DFT results

Compound; Space group; System; Theory; Remark; Result
indium monophosphide (InP); F-43m, no. 216; ordered alloy formed by replacing 1 out of every 8 In atoms with Be, cell formula In7BeP8, SG F-43m, charge 0, shear plane (111), shear direction [11-2], other σij = 0; PBEsol; -; "Cauchy shear stress τ under 21% shear deformation 3.40 GPa; Cauchy shear stress τ under 24.5% shear deformation 3.69 GPa; Cauchy shear stress τ under 28% shear deformation 3.91 GPa; Cauchy shear stress τ under 31.5% shear deformation 4.08 GPa; Cauchy shear stress τ under 35% shear deformation 4.17 GPa; Cauchy shear stress τ under 38.5% shear deformation 4.13 GPa"
aluminium nitride (AlN); P63mc, no. 186; ordered alloy formed by replacing 1 out of every 8 N atoms with Sb, B4 parent lattice, cell formula Al8N7Sb, cell symmetry P3m1, total charge 0, shear plane (10-10), shear direction [-12-10], all other stresses zero; r²SCAN; -; "Cauchy shear stress τ under 19.2% shear deformation 9.75 GPa; Cauchy shear stress τ under 20.1% shear deformation 9.69 GPa"
IrAl3; P63/mmc; Na3As-type structure, in shear on (0001) along [-12-10], other stresses relaxed; PBEsol; past the first instability in r2SCAN; "Cauchy shear stress τ under 21% shear deformation 8.74 GPa; Cauchy shear stress τ under 24.5% shear deformation 9.15 GPa; Cauchy shear stress τ under 28% shear deformation 9.59 GPa; Cauchy shear stress τ under 31.5% shear deformation 9.49 GPa; Cauchy shear stress τ under 35% shear deformation 8.76 GPa"
boron monophosphide (BP); F-43m, no. 216; under (111)[1-10] shear, all other stress components relaxed; PBEsol; -; "Cauchy shear stress τ under 1.4% shear deformation 2.06 GPa; Cauchy shear stress τ under 3.5% shear deformation 5.13 GPa; Cauchy shear stress τ under 7% shear deformation 10.1 GPa; Cauchy shear stress τ under 10.5% shear deformation 14.7 GPa; Cauchy shear stress τ under 14% shear deformation 18.3 GPa; Cauchy shear stress τ under 17.5% shear deformation 21.2 GPa"
elemental ruthenium (Ru); Fm-3m, no. 225; shear plane (111), shear direction [11-2], isotropic tension held at 2 GPa, remaining stresses relaxed, with the hydrostatically expanded crystal as the stress and strain reference; r²SCAN; past the first instability in r2SCAN; "Cauchy shear stress τ under 10.5% shear deformation 15.3 GPa; Cauchy shear stress τ under 14% shear deformation 19.5 GPa; Cauchy shear stress τ under 17.5% shear deformation 22.3 GPa; Cauchy shear stress τ under 21% shear deformation 23.5 GPa; Cauchy shear stress τ under 24.5% shear deformation 22.7 GPa"
titanium trialuminide (TiAl3); I4/mmm, no. 139; D0₂₂, shear (010)/[100], all other stress components relaxed; RPBE; -; "Cauchy shear stress τ under 1.4% shear deformation 1.69 GPa; Cauchy shear stress τ under 3.5% shear deformation 4.19 GPa; Cauchy shear stress τ under 7% shear deformation 8.16 GPa; Cauchy shear stress τ under 10.5% shear deformation 11.7 GPa; Cauchy shear stress τ under 14% shear deformation 14.6 GPa; Cauchy shear stress τ under 17.5% shear deformation 16.7 GPa"
Cu3Sn; Pmmn, no. 59; D0a, cell axes b < c < a, (001) plane sheared toward [010], stress-free in all other components; PBEsol; -; "Cauchy shear stress τ under 1.4% shear deformation 0.81 GPa; Cauchy shear stress τ under 3.5% shear deformation 1.96 GPa; Cauchy shear stress τ under 7% shear deformation 3.73 GPa; Cauchy shear stress τ under 10.5% shear deformation 5.19 GPa; Cauchy shear stress τ under 12.2% shear deformation 5.59 GPa; Cauchy shear stress τ under 14% shear deformation 5.44 GPa"
scandium trialuminide (Al3Sc); Pm-3m, no. 221; L1_2 structure, at 4 GPa hydrostatic pressure, shear on (111) along [11-2], other stresses relaxed, stress and strain measured from the pressurized state; r²SCAN; -; "Cauchy shear stress τ under 19.8% shear deformation 8.21 GPa; Cauchy shear stress τ under 21% shear deformation 8.20 GPa; Cauchy shear stress τ under 22.8% shear deformation 7.88 GPa; Cauchy shear stress τ under 24.5% shear deformation 7.10 GPa"
cobalt metal (Co); P63/mmc, no. 194; under (11-20)[0001] shear, all other stress components relaxed; r²SCAN; past the first instability in PBEsol; "Cauchy shear stress τ under 11.4% shear deformation 6.80 GPa; Cauchy shear stress τ under 12.2% shear deformation 6.51 GPa; Cauchy shear stress τ under 14% shear deformation 5.63 GPa"
lithium fluoride (LiF); Fm-3m, no. 225; under (110)[1-10] shear, all other stress components relaxed; r²SCAN; past the first instability in r2SCAN; "Cauchy shear stress τ under 14% shear deformation 5.65 GPa; Cauchy shear stress τ under 17.5% shear deformation 6.51 GPa; Cauchy shear stress τ under 21% shear deformation 6.89 GPa; Cauchy shear stress τ under 24.5% shear deformation 7.11 GPa; Cauchy shear stress τ under 28% shear deformation 7.17 GPa; Cauchy shear stress τ under 31.5% shear deformation 6.91 GPa"
GaSb; F-43m; under a constant hydrostatic tension of 2 GPa, in shear on (111) along [11-2], other stresses relaxed, stress and strain counted from the hydrostatic state; r²SCAN; -; "Cauchy shear stress τ under 21% shear deformation 3.87 GPa; Cauchy shear stress τ under 24.5% shear deformation 4.09 GPa; Cauchy shear stress τ under 28% shear deformation 4.21 GPa; Cauchy shear stress τ under 31.5% shear deformation 4.25 GPa; Cauchy shear stress τ under 35% shear deformation 4.26 GPa; Cauchy shear stress τ under 38.5% shear deformation 4.25 GPa"
titanium monoaluminide (TiAl); P4/mmm, no. 123; CuAu-type (L1₀), relaxed shear in the (111)[1-10] slip system; r²SCAN; run without spin, though a magnetic state lies lower at the highest stress; "Cauchy shear stress τ under 1.4% shear deformation 0.86 GPa; Cauchy shear stress τ under 3.5% shear deformation 2.04 GPa; Cauchy shear stress τ under 7% shear deformation 3.77 GPa; Cauchy shear stress τ under 10.5% shear deformation 5.45 GPa; Cauchy shear stress τ under 14% shear deformation 6.93 GPa; Cauchy shear stress τ under 17.5% shear deformation 7.93 GPa"
rhodium monosilicide (RhSi); P213, no. 198; B20 structure, (001)[110] slip system sheared, remaining stresses relaxed; PBEsol; -; "Cauchy shear stress τ under 1.4% shear deformation 1.43 GPa; Cauchy shear stress τ under 3.5% shear deformation 3.57 GPa; Cauchy shear stress τ under 7% shear deformation 6.97 GPa; Cauchy shear stress τ under 10.5% shear deformation 10.1 GPa; Cauchy shear stress τ under 14% shear deformation 12.7 GPa; Cauchy shear stress τ under 17.5% shear deformation 14.7 GPa"
CdS; F-43m; in shear on (111) along [11-2], other stresses relaxed; PBEsol; -; "Cauchy shear stress τ under 42% shear deformation 2.23 GPa; Cauchy shear stress τ under 45.5% shear deformation 2.21 GPa; Cauchy shear stress τ under 49% shear deformation 1.93 GPa"
indium metal (In); I4/mmm, no. 139; bct, sheared along [100] on (011), all other stress components zero; RPBE; "in r2SCAN the structure is unstable, or nearly so, even before it's strained; so low a stress is rough, and there may be a later peak"; "Cauchy shear stress τ under 20% shear deformation 0.46 GPa; Cauchy shear stress τ under 21% shear deformation 0.45 GPa; Cauchy shear stress τ under 21.4% shear deformation 0.42 GPa; Cauchy shear stress τ under 21.9% shear deformation 0.01 GPa; Cauchy shear stress τ under 22.8% shear deformation 0.00 GPa; Cauchy shear stress τ under 24.5% shear deformation 0.01 GPa"
tungsten(IV) selenide (WSe2); P63/mmc, no. 194; polytype 2H, shear plane (0001), shear direction [1-100], other σij = 0; r2SCAN+rVV10; -; "Cauchy shear stress τ under 1.4% shear deformation 0.21 GPa; Cauchy shear stress τ under 2.4% shear deformation 0.37 GPa; Cauchy shear stress τ under 3% shear deformation 0.42 GPa; Cauchy shear stress τ under 3.5% shear deformation 0.49 GPa; Cauchy shear stress τ under 4.4% shear deformation 0.55 GPa; Cauchy shear stress τ under 5.2% shear deformation 0.58 GPa"